Task: estimate the r2SCAN+rVV10 result for the ligand transfer F* + HCOOH → HCOO* + HF, which hands HCOO to a top Mg atom (originally bonded to 5 F) on MgF2(110) (1.58 nm² cell).
Answer: interatomic O-Mg distance in the activated complex (bond made by the reaction) 2.12 Å, interatomic H-F distance in the activated complex (bond made by the reaction) 1.69 Å, hydrogen-oxygen distance in the transition-state geometry, for the bond that breaks 0.99 Å and lower bound on the imaginary-mode wavenumber of the transition state 83 cm^-1

Task: estimate the r²SCAN result for an O atom (bonded to 2 In, 1 Ga and 1 Zn; 3.89 Å from the defect) at an O vacancy (charge +2; the missing O was bonded to 3 In and 1 Zn; nearest metals In at 2.1 Å, In at 2.4 Å, In at 2.7 Å, Zn at 2.8 Å and Zn at 3.4 Å) in amorphous phase of In-Ga-Zn-O with 2:1:3 cation stoichiometry (remark: such values missed their lab check; a learned potential made the glass; includes a lasting rearrangement of the glass).
Answer: ¹⁷O QCC (C_Q) 2.45 MHz and electric field gradient asymmetry parameter 0.25

Q: What does PBEsol ΔSCF on r2SCAN+rVV10 geometries give for a surface Ir atom (bonded to 9 Ir, and to Cl of the adsorbate; 0.1 Å above the adsorbate-free surface's top heavy atom; one of 2 alike) beside intact adsorbed InCl3 on pristine iridium (111) substrate (surface coverage 0.98 nm⁻²) (remark: its lab check passed, but had no case like this; at best metastable, as a reacted form is lower)?
A: The Ir 4f7/2 BE (vs. EF, one-point calibration to experiment) is 60.62 eV and the Ir 4f7/2 chemical shift referenced to the substrate's own Ir 4f7/2 line is -0.19 eV.

Task: estimate the HSE06 result for a Si dangling bond (backed by two Si and one Ge, a centre of the Pb family) with B in place of the Si near the interface of SiO2 on Si0.75Ge0.25(001) strained to Si (0.9 Å into the Si0.75Ge0.25 from interface 1) (remark: one site in one model; shallow levels aren't counted).
Answer: stable charge state q at EF = EV (Si0.75Ge0.25) 0.00 e and equilibrium charge state with EF at the conduction band edge of Si0.75Ge0.25 -1 e

Task: estimate the ωB97M-V//ωB97X-D3(BJ) result for the reaction WCl5(NiPr2)(g) + e⁻ → WCl5(g) + NiPr2⁻(g) (remark: not checked against measurements).
Answer: Eth (thermochemical, 0 K) 0.95 eV

Q: What does r2SCAN+rVV10 give for N/Rh(111) with 12.1 N atoms nm⁻² adsorbed on the originally clean surface (surface unit cell of 0.75 nm²) (remark: a rebuilt layer, which a real surface needn't reach; r2SCAN+rVV10's magnetism here may be an artefact)?
A: The Bader charge state (average net charge) of newly added N attached to 3 Rh is -0.70 e and the average N-Rh distance for added N with 3 bonded Rh neighbors is 1.897 Å.

Q: What does r2SCAN on r2SCAN+rVV10 geometries give for a free-standing (111) film of 5 cation layers cut from polar orthorhombic (Pca21) Hf0.5Zr0.5O2 (polar axis c, Hf and Zr in alternate planes, with 1 × (O replaced by N on the positive face and H⁺ added on the negative face) per 45 Å² cell) (remark: not checked against measurements; sensitive to the arrangement of H)?
A: The vacuum level offset ΔE_vac (positive polar face minus negative polar face) is 0.50 eV.

Task: estimate the CCSD(T)//ωB97X-D3(BJ) result for the gas-phase dissociation TaCl2Br3 → TaClBr3 + Cl (remark: not checked against measurements).
Answer: bond dissociation energy D_0 3.51 eV

Task: estimate the HSE06 result for C on Al's site in alpha-Al2O3 (R-3c) (net spin 2 μB at charge +3 and 1 μB at charge +2).
Answer: ΔQ in the one-dimensional configuration coordinate diagram (+3/+2) 1.57 amu^½ Å and max. atomic displacement, +3/+2 0.14 Å

Task: estimate the harmonic transition-state theory on RPBE//rev-vdW-DF2 result for the reaction Sc(MeCp)3* → Sc(cyclo[C(CH2)CHCHCHCH])(MeCp)2* + H* on Al/Sc-terminated Al3Sc(111) precovered with 6.9 H per nm² (2.03 nm² cell) (remark: the barrier may be too high, as the path starts above the reactants' lowest state; the search may have missed a lower arrangement of the layer; any barrier to entering the layer is left out; may be too fast, as any rise to the separated fragments isn't counted).
Answer: log10 of the unblocked reaction probability per gas-surface encounter at 300 °C (no blocking by the layer) -20.4

Task: estimate the HSE06 result for As at the Ga site near the In0.5Ga0.5As(110) interface with Al2O3 on top (5.0 Å into In0.5Ga0.5As from interface 2, lower (110) face of In0.5Ga0.5As against Al2O3, site bonded to 4 As) (remark: one site in one model).
Answer: integrated spin density in charge state +2 0.00 Bohr magnetons, closest-neighbor bond length of the As atom, to another As, charge state +2 2.479 Å and q_IAO(As), charge state +2 0.33 e

Task: estimate the PBE0-D3(BJ)/SMD//B3LYP-D4 result for hydrolysis of Si-O in the Si(OH)2-O linkage of the Si(OH)2O(SiH2O)2 ring (cluster model of strained SiO2) by water with NH3 assisting, in aqueous solution (3 additional explicit H₂O, etchant at 1 mol L⁻¹, associative reaction path) (remark: this method missed its lab check).
Answer: overall free-energy barrier ΔG‡ (25 °C, largest climb from the reactants or any earlier minimum) 49.0 kJ mol⁻¹ and log10 of the Eyring rate constant per bond (s⁻¹) at 25 °C and 1 M etchant 4.2

Q: What does r²SCAN give for a complex of carbon incorporated on the oxygen sublattice and lithium at an interstitial site in alpha-quartz SiO2 (P3_221, trigonal) (total spin moment of 2 μB in the +1 charge state and 1 μB in the 0 charge state, with a metastable structure in the +1 charge state) (remark: the pair isn't bound at some charges)?
A: The ΔQ in the one-dimensional configuration coordinate diagram (+1/0) is 1.89 amu^½ Å and the max. atomic displacement, +1/0 is 0.20 Å.

Q: What does HSE06 give for an O vacancy holding one H (charge 0; as H on metal; the missing O was bonded to 3 Ga; nearest metals Ga at 1.6 Å, Ga at 1.8 Å, Ga at 2.3 Å, Ga at 3.4 Å and Ga at 3.5 Å) in amorphous Ga-Zn oxide (Ga:Zn = 5:1) (remark: not checked against measurements; a learned potential made the glass)?
A: The ΔE vs. the mean of the q+1 and q−1 charge states (state q never stable if ΔE > 0) is 1.36 eV.

Q: What does HSE06 on r2SCAN+rVV10 geometries give for antipolar orthorhombic (Pbca) HfO2 with N on 1.56% of the anion sites and H on 1.56% of the anion sites (fully relaxed Hf32O62NH supercell) (remark: not checked against measurements)?
A: The calculated energy gap (counting any defect levels) is 5.32 eV.

Task: estimate the PBEsol on r2SCAN+rVV10 geometries result for a freestanding (010)-oriented nonpolar Pbcn ZrO2 thin film with a thickness of 6 cation layers (indexed with a = 5.0 Å, b = 5.6 Å, c = 5.2 Å, coverage of 1 H2O per 26 Å² on each surface) (remark: the same calculation in r2SCAN+rVV10 missed its lab check; the Pbcn crystal isn't quite a minimum; the bare film is only metastable; it may have no barrier to the lower form; only metastable).
Answer: ΔE_ads per H2O vs. the bare slab (exothermic if negative) -3.043 eV

Q: What does r2SCAN with semicore states give for an In atom (bonded to 6 O at 2.07 to 2.62 Å) in amorphous In-Zn oxide (In:Zn = 1:1) (defect-free, quenched sample 7) (remark: such values missed their lab check, which had only other elements; a learned potential made the glass)?
A: The ¹¹⁵In quadrupolar coupling constant C_Q is 303 MHz.

Q: What does harmonic transition-state theory on RPBE//rev-vdW-DF2 give for splitting of SiH(CH3)3* into SiH(CH3)2* and CH3* on the (0001) face of ruthenium with preadsorbed chlorine at 5.9 × 10¹⁴ cm⁻² (1.02 nm² surface supercell) (remark: the barrier may be too high, as the path starts above the reactants' lowest state; only an estimate, as no saddle converged; may be too fast, as any rise to the separated fragments isn't counted; the reactant is unbound in this method, so this means little)?
A: The log₁₀ of the forward rate constant kf (s⁻¹) at 200 °C is -2.6, the log₁₀ of the forward rate constant kf (s⁻¹) at 300 °C is -0.2 and the log₁₀ of the forward rate constant kf (s⁻¹) at 400 °C is 1.4.

Task: estimate the r2SCAN+rVV10 result for the reaction B-O + CH3OH → B-OCH3 + H-O of one molecule with one B-O bond in amorphous Si28B6P4O75 (BPSG, 3 B : 2 P : 14 Si) (product of attack on B bonded to 3 O at one representative 1.36 Å bond, leaving O bonded to 1 B and 1 Si, 124° bond angle at that O) (remark: the glass is a bond-switching model).
Answer: B···O separation of the attacked centre and the leaving atom 2.25 Å, separation between the B under attack and the incoming molecule's O 1.36 Å, distance between the attacking molecule's oxygen and the transferring hydrogen 3.35 Å and distance between the leaving O and the transferred H 0.97 Å

Task: estimate the r²SCAN result for hafnium incorporated on the nickel sublattice in Ni2Al3 (P-3m1, trigonal).
Answer: q_Bader(Hf) 0.57 e, magnetic moment on the Hf atom 0 Bohr magnetons, V_rel 19.7 Å3, nearest Hf–Al separation 2.60 Å and nearest Hf–Ni separation 2.66 Å

Q: What does r2SCAN on HSE06 geometries give for a gallium substitutional in cubic diamond (C) (charge 0, spin 1/2, about C3v symmetry, nucleus: C with 4 C at 1.49 to 1.56 Å, 1.49 Å from the atom with the most spin, mean of 3 alike) (remark: in a test radical the isotropic part was over 25% off the all-electron value)?
A: The carbon-13 contact hyperfine coupling is -9.41 MHz and the axial component b of the carbon-13 hyperfine tensor (A∥ = a + 2b) is 2.81 MHz.

Q: What does HSE06 on r2SCAN geometries give for an O atom (bonded to 4 In; 3.84 Å from the defect) at an O vacancy with one H 4.1 Å away (charge +1; as H on metal; the missing O was bonded to 4 In; the metals nearest to the vacant site are In at 2.2 Å, In at 2.3 Å, In at 2.5 Å, In at 2.7 Å and Zn at 2.9 Å) in amorphous oxide of In and Zn in the atomic ratio 5:1 (remark: such values missed their lab check; a learned potential made the glass)?
A: The ¹⁷O QCC (C_Q) is 2.42 MHz.

Q: What does B2GP-PLYP-D3(BJ)//ωB97X-D3(BJ) give for the gas-phase dissociative ionization e⁻ + Te(NH2)(OtBu) → Te(NH2)⁺ + OtBu + 2 e⁻ (remark: not checked against measurements; a ground state's spin is unsure)?
A: The Eth (thermochemical, 0 K) is 10.52 eV.

Q: What does PBE0-D3(BJ)//ωB97X-D3(BJ) give for the product complex of the gas-phase abstraction Cu(hfac)(cod) + OH → Cu(cyclo[CH2CH2CHCHCH2CHCHCH])(hfac) + H2O (doublet; cod: 1,5-cyclooctadiene, hfac: hexafluoroacetylacetonate) (remark: not checked against measurements)?
A: The enthalpy relative to the separated reactants at 298 K is -161.5 kJ mol⁻¹.

Task: estimate the LDA on r2SCAN+rVV10 geometries result for a polar Pca2_1 Hf0.5Zr0.5O2(001) slab between the O faces of two IrO2(100) electrodes shorted together (8 cation planes thick, ordered alloy, rutile IrO2 strained to fit the film, abrupt single-domain model, polarization counted from cubic fluorite, with 1/2 N added for each outermost cation at its top interface) (remark: not checked against measurements; an electrode reconstructed; such voltages were far off in lab checks, mostly with the wrong sign).
Answer: top-minus-bottom electron barrier asymmetry at D = 0, expressed as a voltage 0.38 V

Q: What does DD-PBE0 on HSE06 geometries give for iridium at an interstitial site in wurtzite GaN (P6_3mc, hexagonal) (charge state +2, total spin 1/2, point group approx. Cs) (remark: this charge is never the stable one)?
A: The total gallium spin population is 0.03 electrons, the total iridium spin population is 0.51 electrons and the total nitrogen spin population is 0.46 electrons.

Task: estimate the r²SCAN result for an In atom (neighbours O at 2.19, 2.21, 2.22, 2.24, 2.26 and 2.45 Å; nearest metal Ga at 3.10 Å; 7.64 Å from the defect) at an O vacancy holding one H (charge 0; as H on metal; the missing O was bonded to 4 In; nearest metals In at 2.0 Å, In at 2.3 Å, In at 2.4 Å, Ga at 3.4 Å and Ga at 3.6 Å) in amorphous In-Ga oxide (In:Ga = 1:2) (remark: not checked against measurements; a learned potential made the glass; it may ionize in a larger cell; this method's Ga and In couplings were 30 to 70% too small in two measured radicals; the isotropic part lacks core polarization; this form is never the stable one in HSE06).
Answer: ¹¹⁵In isotropic hyperfine coupling constant 282 MHz, principal hyperfine parameter Aii of ¹¹⁵In (smallest in magnitude) 282 MHz, ¹¹⁵In hyperfine coupling tensor principal component (intermediate in magnitude) 282 MHz and ¹¹⁵In HFCC (largest-magnitude principal component) 283 MHz

Task: estimate the RPBE//r2SCAN+rVV10 result for the etch step *Sn + *OH + HCl(g) → *Sn-Cl + H2O(g) (HCl turning OH into H2O; once the site has reacted with 1 HCl) on bare rutile SnO2(110) (1.29 nm² cell) (remark: not checked against measurements; a better way to the gas may need less; sensitive to the slab's thickness).
Answer: desorption energy of the gas-phase product 1.38 eV

Task: estimate the RPBE//rev-vdW-DF2 result for the reaction MoCp2Cl2* → MoCp2Cl* + Cl* on Mo(110) precovered with 11.4 Si per nm² (1.75 nm² surface supercell).
Answer: transition-state energy relative to the gas-phase reactant 0.17 eV

Q: What does r²SCAN give for an O atom (bonded to 1 Ga and 2 Zn; 3.53 Å from the defect) at an O vacancy holding two H (charge +2; as one H on metal and a hydroxyl; the missing O was bonded to 2 Ga and 2 Zn; nearest metals Ga at 1.7 Å, Ga at 2.3 Å, Zn at 2.4 Å, Zn at 2.5 Å and Ga at 3.5 Å) in amorphous oxide of Ga and Zn in the atomic ratio 2:1 (remark: such values missed their lab check; a learned potential made the glass)?
A: The ¹⁷O QCC (C_Q) is 4.30 MHz and the electric field gradient asymmetry parameter is 0.69.

Task: estimate the LDA result for SrTiO3 (perovskite, 8 f.u. cell, 1 Nd in place of Sr, 1 Al in place of Ti) (single stress-free SQS cell, P1, axes apc ≤ bpc ≤ cpc) (remark: not checked against measurements; omits the quantum motion that keeps real SrTiO3 non-polar; includes local shifts around the defects).
Answer: mean Ti polar displacement along the a axis 0.001 Å, site-averaged Ti polar displacement δb 0.014 Å and average polar shift of Ti in the c direction 0.014 Å

Task: estimate the HSE06 result for iridium incorporated on the silicon sublattice in sinoite (Si2ON2) (chemical potentials referenced to the elemental phases) (remark: a hybrid suits this metal reservoir poorly; not checked against measurements).
Answer: preferred defect charge q with the electron chemical potential at mid-gap -1 e